DFT results

[r2SCAN+rVV10] IrPtBi6 (C2/m): DOS(EF) (with SOC) = 0.58 per eV per atom